Simulation summary

[harmonic transition-state theory on r2SCAN+rVV10//rev-vdW-DF2] H2O2(ads) → OOH(ads) + H(ads) on acetylacetonate-covered Rh(111) (1.9 ligands/nm²), 1.57 nm² cell, acac: acetylacetonate (remark: the same calculation in rev-vdW-DF2 missed its lab check on clean surfaces' barriers; any barrier to entering the layer is left out; only an estimate, as no saddle converged; the slab's lower magnetic state isn't used; may be too fast, as any rise to the separated fragments isn't counted; a reactant or product has no intact minimum; further bonds break past the saddle): base-10 logarithm of the reaction probability per incident gas molecule at 300 °C, if not blocked by the layer = 0.0
[harmonic transition-state theory on RPBE//rev-vdW-DF2] reaction Ru(Me-amd)2(CO)2* → Ru(CH3NC(CH3)NCH2)(Me-amd)(CO)2* + H* on Ru(10-15) precovered with 1.8 Me-amd per nm², 1.69 nm² cell, Me-amd: N,N'-dimethylacetamidinate (remark: may be too fast, as any rise to the separated fragments isn't counted): base-10 logarithm of the reaction probability per incident gas molecule at 300 °C, if not blocked by the layer = -26.9
[harmonic transition-state theory on optB88-vdW//rev-vdW-DF2] the reaction Mo(C6H6)2* → Mo(cyclo[CCHCHCHCHCH])(C6H6)* + H* on Mo(321) precovered with 6.6 CO per nm², 1.67 nm² cell (remark: the same calculation in rev-vdW-DF2 missed its lab check on clean surfaces' barriers; may be too fast, as any rise to the separated fragments isn't counted): base-10 logarithm of the reaction probability per incident gas molecule at 300 °C, if not blocked by the layer = 0.0
[harmonic transition-state theory on r2SCAN+rVV10//rev-vdW-DF2] reaction Ir(MeCp)(chd)* → Ir(cyclo[CH2CHCHCHCHCH])(MeCp)* + H* on Ir(211) precovered with 7.7 CO per nm², 1.82 nm² cell, chd: 1,3-cyclohexadiene (remark: the same calculation in rev-vdW-DF2 missed its lab check on clean surfaces' barriers; any barrier to entering the layer is left out; may be too fast, as any rise to the separated fragments isn't counted): base-10 logarithm of the reaction probability per incident gas molecule at 300 °C, if not blocked by the layer = 0.0